| Crystal | Space group | Theory | Remark | Highest zone-center phonon [cm-1] |
|---|---|---|---|---|
| trigonal Al4 As3 In2 P3 | #156 | GGA-PBEsol | without LO-TO splitting | 448 |